Calculated properties

formula & theory & remark & result \\
\hline
adsorbed Ge monomer on fully F-capped Si(111) (one F per topmost Si) & transition-state theory on HSE06//r2SCAN+rVV10 with r2SCAN+rVV10's prefactor & the same calculation in r2SCAN+rVV10 missed its lab check on barriers; the adatom is metastable, as it's lower once it enters or rearranges the surface; an idealized termination; only a scale, as the barrier is under 3 kT & rate per path of hopping in the easiest direction (400 °C) 9.7e+10 s⁻¹ \\
individual Y atom on the (100) surface of Fe & transition-state theory on RPBE & the same calculation in r2SCAN+rVV10 missed its lab check on barriers & rate per path of hopping in the easiest direction (25 °C) 4.1e+10 s⁻¹; rate per path of hopping in the easiest direction (100 °C) 9e+10 s⁻¹ \\
individual Rh atom on the (111) surface of Ag & transition-state theory on RPBE with r2SCAN+rVV10's prefactor & the same calculation in r2SCAN+rVV10 missed its lab check on barriers; only a scale, as the barrier is under 3 kT & rate per path of hopping in the easiest direction (25 °C) 5.4e+11 s⁻¹; rate per path of hopping in the easiest direction (100 °C) 6.9e+11 s⁻¹; rate per path of hopping in the easiest direction (250 °C) 9.2e+11 s⁻¹; rate per path of hopping in the easiest direction (400 °C) 1.1e+12 s⁻¹ \\
a single Mg adatom on Ge(100)-(2×1), with one H on each dimer atom & transition-state theory on PBEsol with r2SCAN+rVV10's prefactor & the same calculation in r2SCAN+rVV10 missed its lab check on barriers & rate per path of hopping in the easiest direction (25 °C) 1.1e+07 s⁻¹; rate per path of hopping in the easiest direction (100 °C) 1.5e+08 s⁻¹; rate per path of hopping in the easiest direction (250 °C) 2.8e+09 s⁻¹; rate per path of hopping in the easiest direction (400 °C) 1.4e+10 s⁻¹ \\
one yttrium atom adsorbed on a graphene sheet & transition-state theory on PBEsol & the same calculation in r2SCAN+rVV10 missed its lab check on barriers; assumes that the spin changes freely along the path; the prefactor is assumed, and may be tenfold off & rate per path of hopping in the easiest direction (25 °C) 4.9e+06 s⁻¹; rate per path of hopping in the easiest direction (100 °C) 1e+08 s⁻¹; rate per path of hopping in the easiest direction (250 °C) 3.6e+09 s⁻¹; rate per path of hopping in the easiest direction (400 °C) 2.8e+10 s⁻¹ \\
isolated nickel adatom on the (110) surface of tungsten subjected to 3% tensile biaxial strain & transition-state theory on r2SCAN+rVV10 & not checked against measurements & rate per path of hopping in the easiest direction (25 °C) 5400 s⁻¹; rate per path of hopping in the easiest direction (100 °C) 240000 s⁻¹; rate per path of hopping in the easiest direction (250 °C) 1.8e+07 s⁻¹; rate per path of hopping in the easiest direction (400 °C) 2e+08 s⁻¹ \\
individual Cr atom on the (100) surface of Pd & transition-state theory on RPBE with PBEsol's prefactor & the same calculation in r2SCAN+rVV10 missed its lab check on barriers; the slab's magnetism may be an artefact & rate per path of hopping in the easiest direction (25 °C) 4.0 s⁻¹; rate per path of hopping in the easiest direction (100 °C) 1000 s⁻¹; rate per path of hopping in the easiest direction (250 °C) 600000 s⁻¹; rate per path of hopping in the easiest direction (400 °C) 2e+07 s⁻¹ \\
isolated aluminum adatom on the (111) surface of nickel subjected to 1.5% tensile biaxial strain & transition-state theory on RPBE & not checked against measurements & rate per path of hopping in the easiest direction (25 °C) 1.4e+11 s⁻¹ \\
a single Zn adatom on bare RuAl(110) & transition-state theory on r2SCAN+rVV10 with rev-vdW-DF2's prefactor & this method missed its lab check on barriers; the program warned about an electronic state; the slab's magnetism may be an artefact & rate per path of hopping in the easiest direction (25 °C) 690000 s⁻¹; rate per path of hopping in the easiest direction (100 °C) 1.7e+07 s⁻¹; rate per path of hopping in the easiest direction (250 °C) 6.2e+08 s⁻¹; rate per path of hopping in the easiest direction (400 °C) 4.7e+09 s⁻¹ \\
single manganese adatom on iridium (111) subjected to 1.5% in-plane biaxial compression & transition-state theory on RPBE with r2SCAN+rVV10's prefactor & not checked against measurements; only a scale, as the barrier is under 3 kT & rate per path of hopping in the easiest direction (400 °C) 1.5e+11 s⁻¹ \\
single Pb atom adsorbed on monolayer WSe2 & transition-state theory on r2SCAN+rVV10 & this method missed its lab check on barriers & rate per path of hopping in the easiest direction (25 °C) 2.6e+07 s⁻¹; rate per path of hopping in the easiest direction (100 °C) 1.7e+08 s⁻¹; rate per path of hopping in the easiest direction (250 °C) 1.5e+09 s⁻¹; rate per path of hopping in the easiest direction (400 °C) 5.1e+09 s⁻¹ \\
individual Sb atom on the (110) surface of Rh & transition-state theory on RPBE with PBEsol's prefactor & the same calculation in r2SCAN+rVV10 missed its lab check on barriers & rate per path of hopping in the easiest direction (25 °C) 2100 s⁻¹; rate per path of hopping in the easiest direction (100 °C) 130000 s⁻¹; rate per path of hopping in the easiest direction (250 °C) 1.4e+07 s⁻¹; rate per path of hopping in the easiest direction (400 °C) 1.9e+08 s⁻¹ \\
individual F atom on the (111) surface of Au & transition-state theory on r2SCAN+rVV10 & this method missed its lab check on barriers & rate per path of hopping in the easiest direction (25 °C) 6e+10 s⁻¹; rate per path of hopping in the easiest direction (100 °C) 1.4e+11 s⁻¹ \\
single Co adatom on one layer of pseudomorphic Pd on Cu(111) & transition-state theory on PBEsol with r2SCAN+rVV10's prefactor & not checked against measurements; the adatom is metastable, as it's lower once it enters or rearranges the surface; the adatom is partly embedded, or the surface buckles under it; the added element's arrangement is assumed & rate per path of hopping in the easiest direction (25 °C) 9.7e+07 s⁻¹; rate per path of hopping in the easiest direction (100 °C) 7.3e+08 s⁻¹; rate per path of hopping in the easiest direction (250 °C) 7.3e+09 s⁻¹; rate per path of hopping in the easiest direction (400 °C) 2.6e+10 s⁻¹ \\
individual F atom on an uncovered ZrN(100) substrate & transition-state theory on r2SCAN+rVV10 & this method missed its lab check on barriers; the program warned about an electronic state & rate per path of hopping in the easiest direction (25 °C) 860 s⁻¹; rate per path of hopping in the easiest direction (100 °C) 68000 s⁻¹; rate per path of hopping in the easiest direction (250 °C) 1e+07 s⁻¹; rate per path of hopping in the easiest direction (400 °C) 1.6e+08 s⁻¹ \\
single Rh atom adsorbed on the pristine β-Mo2N(001) surface & transition-state theory on RPBE with rev-vdW-DF2's prefactor & the same calculation in r2SCAN+rVV10 missed its lab check on barriers & rate per path of hopping in the easiest direction (25 °C) 5.1e-07 s⁻¹; rate per path of hopping in the easiest direction (100 °C) 0.0025 s⁻¹; rate per path of hopping in the easiest direction (250 °C) 40 s⁻¹; rate per path of hopping in the easiest direction (400 °C) 8600 s⁻¹ \\
single Co adatom on Mo(110) with 0.25 ML Ti substituted into the top layer & transition-state theory on r2SCAN+rVV10 & not checked against measurements; functionals disagree on its spin; the added element's arrangement is assumed & rate per path of hopping in the easiest direction (25 °C) 320 s⁻¹; rate per path of hopping in the easiest direction (100 °C) 31000 s⁻¹; rate per path of hopping in the easiest direction (250 °C) 5.8e+06 s⁻¹; rate per path of hopping in the easiest direction (400 °C) 1.1e+08 s⁻¹ \\
single V adatom on 1L h-BN & transition-state theory on rev-vdW-DF2 & the same calculation in r2SCAN+rVV10 missed its lab check on barriers; the prefactor is assumed, and may be tenfold off & rate per path of hopping in the easiest direction (25 °C) 2.8e+08 s⁻¹; rate per path of hopping in the easiest direction (100 °C) 2.6e+09 s⁻¹; rate per path of hopping in the easiest direction (250 °C) 3.6e+10 s⁻¹; rate per path of hopping in the easiest direction (400 °C) 1.7e+11 s⁻¹ \\
a single Cu adatom on monolayer WS2 & transition-state theory on rev-vdW-DF2 with r2SCAN+rVV10's prefactor & the same calculation in r2SCAN+rVV10 missed its lab check on barriers; only a scale, as the barrier is under 3 kT & rate per path of hopping in the easiest direction (400 °C) 2.9e+11 s⁻¹ \\
Ru/Pt(111) (single Ru adatom, 0.25 ML C) & transition-state theory on PBEsol with r2SCAN+rVV10's prefactor & not checked against measurements; the added element's arrangement is assumed & rate per path of hopping in the easiest direction (25 °C) 4.2e-15 s⁻¹; rate per path of hopping in the easiest direction (100 °C) 1.2e-09 s⁻¹; rate per path of hopping in the easiest direction (250 °C) 0.0021 s⁻¹; rate per path of hopping in the easiest direction (400 °C) 6.2 s⁻¹ \\
a single Cu adatom on Al(111) with Cu in a quarter of its top layer & transition-state theory on r2SCAN+rVV10 & not checked against measurements; the adatom is partly embedded, or the surface buckles under it; the added element's arrangement is assumed & rate per path of hopping in the easiest direction (25 °C) 0.042 s⁻¹; rate per path of hopping in the easiest direction (100 °C) 27 s⁻¹; rate per path of hopping in the easiest direction (250 °C) 45000 s⁻¹; rate per path of hopping in the easiest direction (400 °C) 2.7e+06 s⁻¹ \\
single O atom adsorbed on monolayer MoSe2 & transition-state theory on PBEsol & the same calculation in r2SCAN+rVV10 missed its lab check on barriers; the prefactor is assumed, and may be tenfold off & rate per path of hopping in the easiest direction (25 °C) 4.5e-18 s⁻¹; rate per path of hopping in the easiest direction (100 °C) 6.4e-12 s⁻¹; rate per path of hopping in the easiest direction (250 °C) 7.3e-05 s⁻¹; rate per path of hopping in the easiest direction (400 °C) 0.63 s⁻¹ \\
isolated N adatom on siloxane-terminated α-quartz SiO2(0001) & transition-state theory on HSE06//r2SCAN+rVV10 & the same calculation in r2SCAN+rVV10 missed its lab check on barriers; the adatom is metastable, as it's lower once it enters or rearranges the surface; the prefactor is assumed, and may be tenfold off; only a scale, as the barrier is under 3 kT & rate per path of hopping in the easiest direction (25 °C) 6e+12 s⁻¹; rate per path of hopping in the easiest direction (100 °C) 7.5e+12 s⁻¹; rate per path of hopping in the easiest direction (250 °C) 1.1e+13 s⁻¹; rate per path of hopping in the easiest direction (400 °C) 1.4e+13 s⁻¹ \\